DFT results

When P(As) in tetragonal BaPt2As2 [I4/mmm] (1/10 substitution) is calculated with PET-MAD-S 1.6 (machine-learned potential), the substitution energy is -0.14 eV. We ran r2SCAN+rVV10 on Zn substituting for Ni in CaYNi2As2 [P63/mmc] (1 in 12) and found that its average DOS within approximately ±0.4 eV of the Fermi level is 0.449 states/eV per atom. We ran HSE06 on the (110) tetragonal Ti3Ni2 surface [P4/mmm] (4.2 Å thick layer) and found that its average DOS within approximately ±0.2 eV of the Fermi level is 0.584 states/eV per atom. When tetragonal FeCo2PtN [P4/mmm] is calculated with HSE06, the largest on-site spin moment is 3.289 μB.